Calculated properties

Formula, Case, Method, Remark, Result
"thermal ALD of NiSi on Ni/Si-terminated NiSi(111) from Ni(acac)2, then SiH4", "doses: 10 Pa for 2 s then 100 Pa for 10 s, with 5 s purges, acac: acetylacetonate", a mean-field microkinetic model on rev-vdW-DF2 (worse than guessing on published processes), "this model missed its lab check; growth from the precursor alone may be false; the model has no sink for the precursor's carbon, so any that stays limits growth; saturation is unsure, as dense layers rebuild the surface; no growth of NiSi, with solid C favoured; that may be false, as this functional puts deposition too far uphill", net Ni growth per cycle (200 °C) 0.00 atoms/nm²; net Si growth per cycle (200 °C) 0.00 atoms/nm²
"thermal ALD of Ni2Si on Ni-terminated δ-Ni2Si(100) (axes b < a < c) from Ni(EtCp)2, then SiCl4, then H2", "doses: 10 Pa for 2 s then 100 Pa for 10 s then 100 Pa for 10 s, with 5 s purges", a mean-field microkinetic model on r2SCAN+rVV10//rev-vdW-DF2 (worse than guessing on published processes), "this model missed its lab check; growth from the precursor alone may be false; the model has no sink for the precursor's carbon, so any that stays limits growth; no growth of Ni2Si; that may be false, as this functional puts deposition too far uphill", net Ni growth per cycle (300 °C) 0.0086 atoms/nm²; net Si growth per cycle (300 °C) 0.0094 atoms/nm²
"thermal ALD of NiSi2 on Si-terminated NiSi2(111) from Ni(iPr-dad)2, then Si2Cl6, then H2", "doses: 10 Pa for 2 s then 100 Pa for 10 s then 100 Pa for 10 s, with 5 s purges, iPr-dad: 1,4-diisopropyl-1,4-diazabutadiene", a mean-field microkinetic model on r2SCAN+rVV10//rev-vdW-DF2 (worse than guessing on published processes), "this model missed its lab check; growth from the precursor alone may be false; the model has no sink for the precursor's carbon, so any that stays limits growth; no growth of NiSi2, with solid C favoured; that may be false, as this functional puts deposition too far uphill; not yet steady", net Ni growth per cycle (300 °C) 0.036 atoms/nm²; net Si growth per cycle (300 °C) 0.00 atoms/nm²